compound	system	functional	remark	Ru 3d5/2 BE shift from the substrate signal [eV]
clean RuAl(110) surface	surface Ru atom (bonded to 6 Al and 4 Ru, and to 2 C of the adsorbate; 0.1 Å above the adsorbate-free surface's top heavy atom; one of 2 alike) beside intact adsorbed pyrrole, 1.00 nm⁻² coverage	PBEsol ΔSCF on r2SCAN+rVV10 geometries	its lab check passed, but had no case like this	0.24